Calculated properties

Task: estimate the r2SCAN meta-GGA result for NiIr₂ [Immm, no. 71].
Answer: shear modulus 170 GPa and Young's modulus 435 GPa